DFT results

Within r2SCAN on r2SCAN+rVV10 geometries, a suspended 6-cation-layer-thick TiO2 membrane cut parallel to the (101) plane of anatase (I41/amd) (2×1 cell, bare, doped with 2 Ga for Ti and 1 O vacancy per 39 Å² cell, dopants in the second cation layer) (remark: the same calculation in r2SCAN+rVV10 missed its lab check) is found to have a segregation energy of gallium relative to the middle of the film, negative if favourable of -0.003 eV per Ga.